Computed values

zirconium vanadate (space group R-3m, No. 166)
functional: r2SCAN meta-GGA
density: 2.56 g/cm³
energy above competing phases: -34 meV/atom
cohesive energy: 6.38 eV/atom
expt.: ZrV2O7 (cubic, Pa-3): density 3.0223 g/cm³ (ceramic, 300 K, XRD Rietveld refinement)

RhPS (space group Pca2_1, No. 29)
functional: HSE06 hybrid DFT
computed least direct gap: 2.56 eV
density: 6.18 g/cm³
energy above competing phases: -226 meV/atom
expt.: RhPS (pyrite type): density 6.14 g/cm³ (298 K, X-ray density)